Simulation summary

At the r²SCAN level, Tl2Zn(H2P2O7)2·2H2O (space group #2) shows an elastic constant (C11) of 63.2 GPa, an elastic constant (C12) of 8.0 GPa, an elastic constant (C13) of 9.8 GPa, an elastic constant (C22) of 47.0 GPa, an elastic constant (C23) of 12.7 GPa and an elastic constant (C33) of 50.7 GPa.

At the r²SCAN level, Fe2LaGeC (space group #63) shows an elastic constant (C44) of 53.2 GPa, an elastic constant (C55) of 87.4 GPa and an elastic constant (C66) of 60.0 GPa.

At the r2SCAN+rVV10 level, AlYTe3 (space group #40) (remark: elastically unstable) shows an elastic constant (C44) of -5.3 GPa, an elastic constant (C55) of 18.3 GPa and an elastic constant (C66) of 10.5 GPa.

At the r²SCAN level, PtLaCaSi3 (space group #69) shows an elastic constant (C11) of 228 GPa, an elastic constant (C12) of 36.9 GPa, an elastic constant (C13) of 72.4 GPa, an elastic constant (C22) of 136 GPa, an elastic constant (C23) of 41.7 GPa and an elastic constant (C33) of 216 GPa.

According to r2SCAN+U, FeN2H6PO4 (space group #14) has an elastic constant (C11) of 191 GPa, an elastic constant (C12) of 24.6 GPa, an elastic constant (C13) of 35.0 GPa, an elastic constant (C22) of 71.1 GPa, an elastic constant (C23) of 47.9 GPa and an elastic constant (C33) of 67.7 GPa.

At the r²SCAN level, Al17O21N3 (space group P1) shows an elastic constant (C11) of 451 GPa, an elastic constant (C12) of 164 GPa, an elastic constant (C13) of 69.4 GPa, an elastic constant (C22) of 337 GPa, an elastic constant (C23) of 170 GPa and an elastic constant (C33) of 411 GPa.

According to r2SCAN+U, CoCaP2O7 (space group #2) has an elastic constant (C24) of -5.3 GPa, an elastic constant (C25) of 2.2 GPa, an elastic constant (C26) of -6.4 GPa, an elastic constant (C34) of 3.8 GPa, an elastic constant (C35) of 14.1 GPa and an elastic constant (C36) of 9.0 GPa.

According to r2SCAN+U, MoY2CaO6 (space group #1) has an elastic constant (C24) of 0.2 GPa, an elastic constant (C25) of -4.8 GPa, an elastic constant (C26) of -0.6 GPa, an elastic constant (C34) of 0.8 GPa, an elastic constant (C35) of -4.1 GPa and an elastic constant (C36) of 1.2 GPa.

At the r²SCAN level, Ba2LaSbO6 (space group Fm-3m) shows an elastic constant (C11) of 256 GPa, an elastic constant (C12) of 68.2 GPa and an elastic constant (C44) of 39.7 GPa.

According to r2SCAN+U, SnMnTeO6 (space group #150) has an elastic constant (C11) of 269 GPa, an elastic constant (C12) of 117 GPa, an elastic constant (C13) of 109 GPa, an elastic constant (C33) of 188 GPa, an elastic constant (C44) of 63.5 GPa and an elastic constant (C14) of 2.1 GPa.

At the r²SCAN level, La5Ge2Sb (space group #140) shows an elastic constant (C11) of 91.7 GPa, an elastic constant (C12) of 29.8 GPa, an elastic constant (C13) of 33.1 GPa, an elastic constant (C33) of 65.0 GPa, an elastic constant (C44) of 28.8 GPa and an elastic constant (C66) of 28.2 GPa.

At the r²SCAN level, Al2Te4O11 (space group P21/c) shows an elastic constant (C46) of -1.0 GPa.

At the r²SCAN level, Ga3ZnBa (space group #107) shows an elastic constant (C11) of 84.8 GPa, an elastic constant (C12) of 30.4 GPa, an elastic constant (C13) of 40.5 GPa, an elastic constant (C33) of 86.5 GPa, an elastic constant (C44) of 41.6 GPa and an elastic constant (C66) of 33.9 GPa.

According to r²SCAN, Fr2KBiF6 (space group Fm-3m) has an elastic constant (C11) of 67.2 GPa, an elastic constant (C12) of 14.9 GPa and an elastic constant (C44) of 10.8 GPa.

At the r2SCAN+U+rVV10 level, TiAl2Cl8 (space group #15) shows an elastic constant (C44) of 7.4 GPa, an elastic constant (C55) of 10.3 GPa, an elastic constant (C66) of 6.6 GPa, an elastic constant (C15) of -7.0 GPa, an elastic constant (C25) of -0.8 GPa and an elastic constant (C35) of -3.7 GPa.

According to r2SCAN+rVV10, C20H20N6NiO10 (space group #2) has an elastic constant (C45) of -6.8 GPa, an elastic constant (C46) of 2.6 GPa and an elastic constant (C56) of -4.9 GPa.

At the r2SCAN+U level, MnSb2O6Se (space group #15) shows an elastic constant (C44) of 9.1 GPa, an elastic constant (C55) of 16.5 GPa, an elastic constant (C66) of 41.3 GPa, an elastic constant (C15) of 6.2 GPa, an elastic constant (C25) of -6.0 GPa and an elastic constant (C35) of 2.2 GPa.

According to r²SCAN, ordered Hf0.25Zr0.75 (space group #25) has an elastic constant (C44) of 40.3 GPa, an elastic constant (C55) of 48.9 GPa and an elastic constant (C66) of 40.7 GPa.

According to r2SCAN+U, WMoO4 (space group Cmmm) has an elastic constant (C44) of 71.2 GPa, an elastic constant (C55) of 158 GPa and an elastic constant (C66) of 31.9 GPa.

According to r²SCAN, SrSO3 (space group #11) has an elastic constant (C11) of 137 GPa, an elastic constant (C12) of 49.3 GPa, an elastic constant (C13) of 34.4 GPa, an elastic constant (C22) of 128 GPa, an elastic constant (C23) of 28.8 GPa and an elastic constant (C33) of 111 GPa.

At the r2SCAN+rVV10 level, Y3NiTe (space group C2/m) shows an elastic constant (C44) of 31.8 GPa, an elastic constant (C55) of 38.9 GPa, an elastic constant (C66) of 33.4 GPa, an elastic constant (C15) of -0.5 GPa, an elastic constant (C25) of 2.7 GPa and an elastic constant (C35) of 10.1 GPa.

According to r2SCAN+rVV10, ZnC2O4·4H2O (space group P3121) has an elastic constant (C11) of 32.4 GPa, an elastic constant (C12) of 18.4 GPa, an elastic constant (C13) of 14.5 GPa, an elastic constant (C33) of 24.9 GPa, an elastic constant (C44) of 3.9 GPa and an elastic constant (C14) of 1.3 GPa.

At the r2SCAN+U level, Cr2S3O12 (space group #148) shows an elastic constant (C15) of 3.7 GPa.

At the r²SCAN level, Zn2Sc3Y (space group #26) shows an elastic constant (C44) of 38.4 GPa, an elastic constant (C55) of 55.6 GPa and an elastic constant (C66) of 48.4 GPa.